First-principles data

| compound | case | functional | remark | one third of the trace of the 14N hyperfine tensor A, atom with the most spin, charge state 0 [MHz] |
|---|---|---|---|---|
| Ga-site vacancy close to the Al2SiO5/GaN(0001) interface | 6.1 Å into GaN from interface 1, Ga-face GaN (0001) / Al2SiO5, 4-fold N coordination | HSE06 hybrid DFT | one site in one model; this method missed its lab check | 12.1 |